DFT results

Formula	System	Theory	Remark	Transition-state Bader charge of the reacting O atom [e]	Transition-state Bader charge of the reacting Si atom [e]	Transition-state Bader charge of the reacting Hf atom [e]	Transition-state Bader charge of the reacting N atom [e]
OH-terminated amorphous SiO$_2$ (4.1 OH nm⁻²)	reaction O-[C5H13O2Si]* + Hf(NEtMe)4 → O-Hf(NEtMe)3* + [C5H13O2Si]NEtMe (Hf(NEtMe)4 = tetrakis(ethylmethylamido)hafnium) at a full inhibitor layer of trimethoxy(propyl)silane (bound by Si(nPr)(OMe)3 + H* → SiC5H13O2* + CH4O; 2.8 per nm²), less one molecule per cell,, in-plane cell area 1.45 nm²	r²SCAN+rVV10	one patch of a glass that a learned potential made; the slab has a lower form	-1.58	3.14	2.48	-1.47